Simulation summary

When HfGeTiSiO$_{8}$ (I-4m2) is calculated with SevenNet-l3i5 (machine-learned potential) (remark: doubtful: the cell and its end members may not have kept one structure), the E$_{mix}$ (ref. HfGeSi$_{2}$O$_{8}$ and HfGeTi$_{2}$O$_{8}$, both I-4m2) is 64.05 meV per atom.